Computed values

Within DFT-LDA, monolayer NbOBr₂ (NbOI₂ type) (under +4% biaxial strain, homogeneous polarization switching with fixed lattice constants) (remark: not checked against measurements) is found to have a switching barrier of 81.47 meV per 8-atom cell.
Within r2SCAN+rVV10//rev-vdW-DF2, an adlayer of CH3CH(CH3)O on N/Ti-terminated TiN(100) (1.07 nm² cell) (remark: not checked against measurements; lies above a mixture of thinner and denser layers in rev-vdW-DF2) is found to have an adlayer energy of formation normalized per adsorbate, 1.9 adsorbates per nm², reference gases CH₄, H₂O and H₂ of 0.80 eV and an adlayer energy of formation normalized per adsorbate, 2.8 adsorbates per nm², reference gases CH₄, H₂O and H₂ of 0.77 eV.
gaseous MoCp2F2 (name: bis(cyclopentadienyl)difluoromolybdenum) was studied in ωB97X-D3(BJ), where its distance from the Mo centre to the nearest ligand C atom equals 2.237 Å, its longest Mo(center)–C(ligand) distance equals 2.347 Å, its distance between the central Mo atom and a coordinating F atom equals 1.979 Å, its ∠(Cp_cent–Mo–Cp_cent) equals 139 deg, its θ(Cp-Mo-F) equals 106 deg and its bond angle ∠(F–Mo–F) equals 77 deg.
TiNiSi-type SnPdLa (r²SCAN geometry, b < a < c setting) was studied in r2SCAN with spin–orbit coupling + Boltzmann transport with a constant relaxation time (remark: the same calculation in r2SCAN missed its lab check on Hall coefficients for a constant mean free path), where its ordinary Hall effect (OHE) coefficient in a weak a-axis magnetic field at 295 K (negative for electrons) equals 4.65 ×10⁻¹⁰ m³/C, its low-field Hall coefficient R0 for H ∥ b at T = 295 K equals -0.630 ×10⁻¹⁰ m³/C, its ordinary Hall coefficient R0 in the low-field limit (T = 295 K, H ∥ c, negative for electrons) equals 6.80 ×10⁻¹⁰ m³/C and its direction-averaged ordinary low-field Hall coefficient RH at 295 K (negative for electrons) equals 3.60 ×10⁻¹⁰ m³/C.
Within r2SCAN meta-GGA, an O atom (neighbours In at 2.07 Å (which has 5 O), In at 2.12 Å (6 O), In at 2.14 Å (5 O), In at 2.45 Å (5 O); 2.38 Å from the defect) at an O vacancy holding one H (charge +1; as H on metal; the missing O was bonded to 3 In and 1 Zn; nearest metals Zn at 1.8 Å, In at 2.1 Å, In at 2.3 Å, In at 2.6 Å and In at 3.4 Å) in amorphous In-Zn oxide (In:Zn = 2:1) (remark: such values missed their lab check; a learned potential made the glass; the sign means little, as η is near 1) is found to have a ¹⁷O quadrupole coupling C_Q (eQV_zz/h) of -2.35 MHz and an EFG asymmetry parameter η of 0.94.
Within B2GP-PLYP-D3(BJ)//ωB97X-D3(BJ), the dissociation of an isolated GeH₂(OH₂) molecule into GeH(OH₂) and H⁻ upon capture of a free electron (remark: not checked against measurements) is found to have a thermochemical onset at 0 K of 2.41 eV.
Within r2SCAN+rVV10, HBr adsorbed on Si0.5Ge0.5(100)-(2×1), with one Cl on each dimer atom (coverage 0.82 per nm², intact) (remark: one random arrangement of the alloy) is found to have a sum of the net atomic Bader charges over the adsorbate of 0.00 e and an adsorption-induced vacuum level shift of 0.21 eV.
a single Cu adatom on Ta(110) covered by one pseudomorphic Ti layer was studied in DFT (PBEsol) (remark: not checked against measurements; the added element's arrangement is assumed), where its hopping barrier along the easiest diffusion direction equals 0.213 eV.
Within B3LYP-D4/C-PCM, the second transition state in the aqueous oxidation of the Si-C bond of Si(OH)3-CH3 (a cluster model of a low-k organosilicate) by H2O2 with F⁻ (3 further explicit waters, etchant at 1 mol/L, its parts already together, multistep oxidation; at this point: C-O forms, Si-C breaks, O-O breaks and H transfer) is found to have a Si(central)–C(leaving) bond length of 2.072 Å and an imaginary frequency magnitude of 597 cm^-1.
Substitutional mercury on the silicon site (Hg_Si) in alpha-quartz SiO₂ [P3₂21] (charge -2, atom: Si with 4 O at 1.56 to 1.65 Å, 3.4 Å from the defect) was studied in HSE06 ΔSCF on r2SCAN geometries (remark: such values missed their lab check; the frozen core may make Si's shifts 10 to 20% too large), where its Si 2p core-level binding energy shift from the defect-free crystal equals -2.82 eV.
Hf₀.₅Zr₀.₅O₂ (polar orthorhombic Pca2₁) doped with Sc on 6.25% of the cation sublattice and charge-balanced by vacancies on 1.56% of O sites ((111) film, εxx = εyy = 0%, single SQS cell (Hf₁₅Zr₁₅Sc₂O₆₃)) was studied in HSE06 on r2SCAN+rVV10 geometries (remark: not checked against measurements), where its computed band gap (counting any defect levels) equals 5.03 eV.
monoclinic (P21/c) HfO2 with Y on 6.25% of the cation sites and compensating vacancies on 1.56% of the O sites (clamped to the polar phase's (111) plane at +2% biaxial strain, in its own lowest orientation, one quasi-random Hf30Y2O63 cell) was studied in DFT-LDA (remark: not checked against measurements), where its mean static dielectric constant at fixed strain equals 18.3, its out-of-plane static permittivity at fixed strain, long axis about 55° and twofold axis about 55° from the film normal, with the normal inside the obtuse monoclinic angle equals 18.7, its ⟨ε∞⟩ equals 5.07, its lowest principal static dielectric constant at constant strain equals 15.5, its ε2^S (static, ε1^S ≤ ε2^S ≤ ε3^S, principal values) equals 19.1 and its largest principal static dielectric constant at fixed strain equals 20.1.
Within r2SCAN meta-GGA, an O atom (bonded to 2 Ga and 1 Zn; 2.74 Å from the defect) at an O vacancy (charge +2; the missing O was bonded to 2 In and 1 Ga; nearest metals Ga at 2.0 Å, In at 2.0 Å, In at 2.9 Å, In at 3.4 Å and Ga at 3.5 Å) in amorphous indium gallium zinc oxide with an atomic ratio of In:Ga:Zn = 1:2:1 (remark: such values missed their lab check; a learned potential made the glass; includes a lasting rearrangement of the glass) is found to have a ¹⁷O quadrupole coupling C_Q (eQV_zz/h) of 4.60 MHz and an EFG asymmetry parameter η of 0.08.
Within PBE0-D3(BJ)//ωB97X-D3(BJ), gaseous Mg(NMe2)(OH) (name: (dimethylamido)(hydroxo)magnesium) (remark: not checked against measurements) is found to have a vertical IE of 7.44 eV, an adiabatic electron affinity of 0.53 eV and an anion VDE of 1.13 eV.
CNH₂* → CNH* + H* on the Si-terminated CoSi₂(111) surface was studied in optB88-vdW//rev-vdW-DF2 (remark: the same calculation in rev-vdW-DF2 missed its lab check), where its energy barrier for the surface reaction from the adsorbed initial state equals 1.16 eV.
Within r2SCAN-D4//ωB97X-D3(BJ), the electron-attachment-induced fragmentation of vapor-phase TiCl₃(O₂CH) into TiCl₂(O₂CH)⁻ and neutral Cl (remark: not checked against measurements) is found to have a thermochemical onset at 0 K of 2.29 eV.
Within harmonic transition-state theory on rev-vdW-DF2, the reaction Ru(cyclo[C(CH2CH2)CHCHCHCH])(EtCp)* → Ru(EtCp)* + cyclo[C(CH2CH2)CHCHCHCH]* on Ru(10-11) (remark: this method missed its lab check on barriers) is found to have a log10(k1/s⁻¹), forward step, T = 200 °C of 10.4, a log10(k1/s⁻¹), forward step, T = 300 °C of 10.8, a log10(k1/s⁻¹), forward step, T = 400 °C of 11.2 and a log10 kb (s⁻¹ per site, unit coverages) at 300 °C of 3.9.
gaseous SiOI⁻ (singlet, anion of: iodooxosilicon) was studied in ωB97X-D3(BJ), where its harmonic vibrational wavenumber (mode 1 of 3, in increasing order) equals 136 cm^-1, its harmonic vibrational wavenumber (mode 2 of 3, in increasing order) equals 267 cm^-1 and its harmonic vibrational wavenumber (mode 3 of 3, in increasing order) equals 1186 cm^-1.
Within RPBE on r2SCAN geometries, zinc diffusion via vacancies in TiSi₂ [Fddd] (occupying the Si lattice site, associated with a missing Si atom, lattice constants in the order c > b > a) (remark: not checked against measurements; activation energies built on it missed their lab check) is found to have an Em in the (001) plane of 0.84 eV, an upper bound on the migration barrier for three-dimensional diffusion of 0.85 eV and a maximum saddle-point energy of the dopant-moving jumps, with the lowest dopant–vacancy pair as zero of 0.80 eV.
Within r2SCAN ΔSCF, an O atom (neighbours Zn at 2.01 Å (which has 4 O), In at 2.08 Å (5 O), In at 2.09 Å (5 O); 2.56 Å from the defect) at an O vacancy holding one H (charge +1; as H on metal; the missing O was bonded to 1 In and 2 Ga; nearest metals Ga at 1.8 Å, In at 2.0 Å, Ga at 2.7 Å, Zn at 3.2 Å and In at 3.3 Å) in amorphous indium gallium zinc oxide with an atomic ratio of In:Ga:Zn = 2:1:1 (remark: not checked against measurements; a learned potential made the glass; without the cell's charged background, about 0.2 eV higher per unit of positive charge) is found to have an EB(O 1s) − ⟨EB(O 1s, defect-free film)⟩ of -0.03 eV.
a pair of neutral Al and Rh atoms in vacuum (most stable electronic state found) was studied in scalar-relativistic r2SCAN, where its energy of the next electron configuration found above the lowest at 0.25 Å separation equals 0.94 eV, its energy of the next electron configuration found above the lowest at 0.3 Å separation equals 0.75 eV, its energy of the next electron configuration found above the lowest at 0.35 Å separation equals 0.62 eV, its energy of the next electron configuration found above the lowest at 0.4 Å separation equals 0.19 eV, its energy of the next electron configuration found above the lowest at 0.45 Å separation equals 0.01 eV and its energy of the next electron configuration found above the lowest at 0.5 Å separation equals 0.48 eV.
a free-standing (001) film of 8 cation layers cut from tetragonal (P42/nmc) HfO2 (indexed on a 3.6 × 3.6 × 5.2 Å cell, with 2 H2O taken up on each face per 25 Å² cell) was studied in r2SCAN+rVV10 (remark: not checked against measurements; it may have no barrier to the lower form; only metastable), where its longitudinal surface stress along the 5.04 Å edge of the surface cell (negative if compressive) equals -2.19 N/m, its surface stress perpendicular to the 5.04 Å cell edge (tensile positive) equals -2.20 N/m and its magnitude of the shear component of the surface stress along the 5.04 Å axis equals 1.29 N/m.
an La_Hf–V_O pair at the 180° domain wall lying in the (010) plane of the polar o-phase (Pca2₁) of Hf₀.₅Zr₀.₅O₂ (tetragonal pattern: kept, polar layers: in register, cation order: alternating planes along c, defect charge: +1, positions in nonpolar parent cell: (0, 0, 0) and (0.25, -0.25, 0.25), O site coordination: 3, wall area per defect: 53 Å², wall motion path: O stays in its cation tetrahedron) was studied in r2SCAN+rVV10 (remark: not checked against measurements), where its Eb of the pristine domain wall (same wall area) equals 0.141 eV.
Within r2SCAN meta-GGA, the coherent twin boundary on (111) in InAs [F4̄3m] (rotation-type twin, boundary-to-boundary separation 36 Å) (remark: not checked against measurements; a shift away from the gap comes only from the repetition) is found to have a computed band-gap shrinkage of -0.004 eV, a ΔE_VBM (E_VBM minus that of the perfect crystal) of 0.005 eV and a conduction band offset relative to the perfect crystal (positive upward) of 0.009 eV.
Within HSE06-D3(BJ)//r2SCAN+rVV10, MoO2Cl2 adsorbed on a full inhibitor layer of trichloro(propyl)silane (bound by Si(nPr)Cl3 + H* → SiC3H7Cl2* + HCl; 2.7 per nm²) on amorphous Al2O3 with 7.2 OH per nm² (1.11 nm² cell) (remark: not checked against measurements; one patch of a glass that a learned potential made; the slab has a lower form) is found to have an energy of molecular adsorption, with negative values meaning bound of -0.89 eV.
Within r2SCAN+rVV10, monoclinic (P21/c) ZrO₂ where Y and Ge occupy 6.25% and 3.12% of the cation sites and compensating vacancies occupy 1.56% of the O sites (zero external stress, random alloy modelled by one Zr₂₉Y₂GeO₆₃ SQS) (remark: not checked against measurements) is found to have a computed band gap (counting any defect levels) of 4.13 eV.
Within r2SCAN meta-GGA, an O atom (neighbours Ga at 1.86 Å (which has 3 O), Zn at 1.89 Å (3 O), In at 2.11 Å (5 O); 2.09 Å from the defect) at an O vacancy holding one H (charge +1; as H on metal; the missing O was bonded to 2 In, 1 Ga and 1 Zn; nearest metals Ga at 1.8 Å, In at 2.1 Å, Zn at 2.5 Å, In at 2.5 Å and In at 3.6 Å) in amorphous indium gallium zinc oxide with an atomic ratio of In:Ga:Zn = 2:3:1 (remark: such values missed their lab check; a learned potential made the glass) is found to have a ¹⁷O quadrupole coupling C_Q (eQV_zz/h) of 5.15 MHz and an EFG asymmetry parameter η of 0.23.
Within transition-state theory on RPBE//r2SCAN+rVV10, the etch step H(g) → H (on its neighbour Si), with none of the surface's bonds parted (the first reaction of H• near the Si-Si back bond of (*Si)3SiCl) on Si(111), with one Cl on each top Si atom (1.15 nm² cell) (remark: r2SCAN+rVV10 missed its lab check on barriers; another bond may react more easily; semilocal DFT tends to lower or remove radicals' barriers; the saddle may be that of another motion) is found to have a log10 of the pseudo-first-order rate constant in s⁻¹ per free site, from the gas at 1 Torr and 25 °C of -2.9, a log10 of the pseudo-first-order rate constant in s⁻¹ per free site, from the gas at 1 Torr and 250 °C of 0.5 and a log10 of the pseudo-first-order rate constant in s⁻¹ per free site, from the gas at 1 Torr and 600 °C of 2.4.
An O atom (neighbours Ga at 1.88 Å (which has 4 O), In at 2.18 Å (6 O), In at 2.26 Å (5 O), In at 2.29 Å (5 O); 2.72 Å from the defect) at an O vacancy (charge 0; the missing O was bonded to 2 In and 2 Zn; nearest metals Zn at 1.5 Å, Zn at 1.9 Å, In at 1.9 Å, In at 2.4 Å and Ga at 3.5 Å) in amorphous InGaZnO₄ generated with a cooling rate of 270 K/ps was studied in HSE06 on r2SCAN geometries (remark: such values missed their lab check; a learned potential made the glass), where its ¹⁷O quadrupole coupling C_Q (eQV_zz/h) equals 3.02 MHz and its EFG asymmetry parameter η equals 0.52.
Within ωB97M-V//ωB97X-D3(BJ), the gas-phase dissociation GaMe2(SiH3)⁻ → GaMe2 + SiH3⁻ (remark: not checked against measurements) is found to have a fragmentation energy at 0 K of 1.86 eV.
The initial uptake of tricarbonyl(trimethylenemethane)ruthenium after the inhibitor acetylacetone (enol) (100 Pa; a layer with a one-molecule gap in each cell wherever it stays) on wurtzite CoO(0001) with 5.7 bridging OH per nm² (a model of cobalt's native oxide) versus amorphous SiO2 with 4.1 OH per nm² (precursor at 10 Pa) was studied in transition-state theory on optB88-vdW//r2SCAN+rVV10 (no better than guessing on published processes) (remark: r2SCAN+rVV10 missed its lab check on sticking probabilities; first steps on ideal surfaces, not a film's selectivity; one patch of a glass that a learned potential made; the limits are for a further step that takes 1 s or no time; the reference surface relaxed to a lower form; the slab has a lower form; this approach missed its lab check on selectivity; this method nearly closes the oxide's gap; uptake on oxidised Co may be too high), where its lower bound on log₁₀(r_Co,ox/r_SiO₂) for oxidized Co at 250 °C equals -1.1, its lower bound on log₁₀(r_Co,ox/r_SiO₂) for oxidized Co at 350 °C equals -0.3, its upper limit of lg(R_Co,ox/R_SiO₂) at T = 250 °C equals 1.1 and its upper limit of lg(R_Co,ox/R_SiO₂) at T = 350 °C equals 3.6.
the reaction CH3CH2O* → CH3CHO* + H* on Co(0001) was studied in rev-vdW-DF2 (remark: this method missed its lab check), where its energy barrier for the surface reaction from the adsorbed initial state equals 0.85 eV.